formula; space group; method; conduction-band effective mass [mₑ]
orthorhombic Ba3OTe2; Pnma, No. 62; r2SCAN+rVV10; 0.48